When the reaction PH3(g) → PH2* + H* (dissociative adsorption; PH2 goes to the Ga atom and H to the Bi atom) at two bonded surface atoms (bare Ga and bare Bi) on clean GaAs(110) surface (surface supercell of 1.35 nm²) is calculated with rev-vdW-DF2//r2SCAN+rVV10 (remark: not checked against measurements), the adsorption energy prior to reaction, negative for binding is -0.63 eV and the reaction energy ΔE, separated reactants → product is 0.19 eV.
When the reaction AsH3(g) → AsH2* + H* (dissociative adsorption; AsH2 goes to the Al atom and H to the Sb atom) at two bonded surface atoms (bare Al and bare Sb) on clean AlSb(110) surface (surface supercell of 1.61 nm²) is calculated with RPBE//r2SCAN+rVV10 (remark: not checked against measurements), the adsorption energy prior to reaction, negative for binding is -0.22 eV, the reaction energy ΔE, separated reactants → product is 0.15 eV and the reaction energy at the most stable site found, from separated reactants to product is -0.24 eV.
When the reaction Ti(NMe2)4 → Ti(NMe2)3* + NMe2* (dissociative adsorption) on clean Co(0001) (surface supercell of 0.84 nm²) is calculated with RPBE//r2SCAN+rVV10 (remark: not checked against measurements), the adsorption energy prior to reaction, negative for binding is 1.45 eV, the reaction energy ΔE, separated reactants → product is 1.49 eV and the reaction energy at the most stable site found, from separated reactants to product is 1.24 eV.
We ran HSE06-D3(BJ)//r2SCAN+rVV10 on the etch step O2(g) → O (on 1 Mo and 1 S) + O (on 3 Mo) (O2 breaking its O-O bond) on MoS2 monolayer missing one top S in every 16 (in-plane cell area of 1.40 nm²) (remark: not checked against measurements) and found that its pre-reaction adsorption energy (negative = favorable) is -2.04 eV and its ΔE (separated reactants → product) is -3.63 eV.
When the reaction O-WF5* + N2H4 → O-WF4(NHNH2)* + HF (co-reactant's ligand exchange; following O-H* + WF6 → O-WF5* + HF; the grafted W is bonded to one O of the surface) on α-cristobalite SiO2(101) with 4.9 single silanols per nm² (1.63 nm² cell) is calculated with ωB97M-V//r2SCAN+rVV10 (remark: not checked against measurements), the adsorption energy prior to reaction, negative for binding is -0.99 eV, the reaction energy with both reactants and products at infinite separation is 0.31 eV, the best-site reaction energy including product desorption, from separated reactants to separated products (best of the sites found) is -0.31 eV, the reaction energy from separated reactants to adsorbed products, before desorption is -0.04 eV and the desorption energy of the volatile product is 0.35 eV.
When the reaction O-H* + Ti(OMe)4 → O-Ti(OMe)3* + MeOH (first ligand exchange) on hydroxylated α-Al2O3(0001), with 15.3 bridging OH per nm² (simulation cell of area 1.37 nm²) is calculated with r2SCAN+rVV10 (remark: not checked against measurements), the adsorption energy prior to reaction (negative values indicate binding) is -1.43 eV, the E_rxn (non-interacting reactants to non-interacting products) is -0.80 eV, the final-state energy with the by-product desorbed, referenced to the isolated reactants (best site found) is -1.17 eV, the reaction energy from isolated reactants to adsorbed products (before desorption) is -1.62 eV and the energy of desorption of the volatile reaction product is 0.82 eV.
We ran r2SCAN+rVV10 on the etch step (*Ge)3Ge(NH2) + H2O(g) → (*Ge)2Ge(NH2)(OH) + *GeH (H2O breaking the Ge-Ge back bond) on H-terminated Ge(111) (one H per surface Ge atom) (in-plane cell area of 1.25 nm²) (remark: not checked against measurements) and found that its pre-reaction adsorption energy (negative = favorable) is -0.34 eV and its ΔE (separated reactants → product) is 0.74 eV.
We ran rev-vdW-DF2//r2SCAN+rVV10 on the ligand transfer F* + AlCl(CH3)2 → Cl* + AlF(CH3)2, which hands Cl to a top Y atom (originally bonded to 8 F) on (010) YF3 (cell area 1.66 nm²) (remark: not checked against measurements) and found that its pre-reaction adsorption energy, negative for a bound state is -1.30 eV, its energy of the separated products relative to the separated reactants is -0.08 eV, its reaction energy from the separated reactants to the adsorbed products, before desorption is -1.69 eV and its energy to desorb the gaseous product is 1.62 eV.
We ran r2SCAN+rVV10 on the etch step Cl2(g) → Cl (on 1 O) + Cl (on 2 Ga), with the surface's O-Ga formed (Cl2 breaking its Cl-Cl bond) on unpassivated β-Ga2O3 (010) surface (in-plane cell area of 1.37 nm²) (remark: not checked against measurements; the surface is metastable, as it has a lower form) and found that its pre-reaction adsorption energy (negative = favorable) is -0.90 eV and its ΔE (separated reactants → product) is -1.73 eV.
When the etch step CF3I(g) → CF2 (near the surface, with no covalent bond to it) + F (on 1 Si) + I (on 1 C and 1 Si) (CF3I breaking its C-I bond) on bare 4H-SiC(11-20) (cell area 1.07 nm²) is calculated with ωB97M-V//r2SCAN+rVV10 (remark: not checked against measurements), the pre-reaction adsorption energy, negative for a bound state is -0.86 eV and the ΔE_rxn (separated reactants → product) is -1.73 eV.
When the reaction N-SiH2Cl* + H → N-SiH2* + HCl (ligand's removal by a hydrogen atom; following N-H* + SiH2Cl2 → N-SiH2Cl* + HCl; the grafted Si is bonded to one NH of the surface) on β-phase Si3N4(0001) with surface group densities of 6.0 nm⁻² (NH2) and 6.0 nm⁻² (NH) (surface supercell of 1.50 nm²) is calculated with HSE06-D3(BJ)//r2SCAN+rVV10 (remark: not checked against measurements), the adsorption energy prior to reaction, negative for binding is -0.05 eV, the reaction energy with both reactants and products at infinite separation is 0.42 eV, the reaction energy from separated reactants to adsorbed products, before desorption is 0.28 eV and the desorption energy of the volatile product is 0.15 eV.
When the ligand transfer O* + TiF4 → O-TiF3* + F*, which hands F to a top Mg atom (originally bonded to 5 O) on bare MgO(100) (1.41 nm² cell) is calculated with ωB97M-V//r2SCAN+rVV10 (remark: not checked against measurements), the pre-reaction adsorption energy, negative for a bound state is -2.37 eV and the ΔE_rxn (separated reactants → product) is -0.02 eV.
When the reaction SiCl4 → SiCl3* + Cl* (dissociative adsorption) on clean Cu(111) (surface supercell of 0.88 nm²) is calculated with rev-vdW-DF2//r2SCAN+rVV10 (remark: not checked against measurements), the adsorption energy prior to reaction, negative for binding is -0.35 eV and the reaction energy ΔE, separated reactants → product is -1.03 eV.
When the ligand transfer Cl* + CH3COOH → CH3COO* + HCl, which hands CH3COO to a top Ni atom (originally bonded to 5 Cl) on NiCl2(10-14) (1.44 nm² cell) is calculated with r2SCAN+rVV10 (remark: not checked against measurements), the pre-reaction adsorption energy, negative for a bound state is -1.07 eV, the energy of the separated products relative to the separated reactants is 0.25 eV, the reaction energy from the separated reactants to the adsorbed products, before desorption is 0.07 eV and the energy to desorb the gaseous product is 0.18 eV.
When the reaction Al(CH3)3(g) → Al(CH3)2* + CH3* (dissociative adsorption; Al(CH3)2 goes to the N atom and CH3 to the In atom) at two bonded surface atoms (bare In and bare N) on clean InN(11-20) surface (surface supercell of 1.40 nm²) is calculated with r2SCAN+rVV10 (remark: not checked against measurements), the adsorption energy prior to reaction, negative for binding is -2.81 eV and the reaction energy ΔE, separated reactants → product is -2.56 eV.
When the ligand transfer Cl* + Hacac → acac* + HCl, which hands acac to a top Pd atom (originally bonded to 4 Cl) on α-PdCl2, (110) surface (cell area 1.55 nm²) is calculated with HSE06-D3(BJ)//r2SCAN+rVV10 (remark: not checked against measurements), the pre-reaction adsorption energy, negative for a bound state is -0.70 eV, the reaction energy from the separated reactants to the adsorbed products, before desorption is 2.15 eV and the reaction energy with the surface in its lowest-energy configuration found, separated reactants to separated products is 1.23 eV.